With PET-OMat-S (machine-learned potential), we obtain for Ge3Si5 [No. 25] a shear modulus (Hill average) of 54.19 GPa, a Young's modulus (Hill average) of 130.7 GPa, a Poisson's ratio (Hill average) of 0.206, a Vickers hardness (empirical estimate) of 8.183 GPa, a longitudinal speed of sound in a polycrystal of 6.509 km/s and a transverse speed of sound in a polycrystal of 3.960 km/s.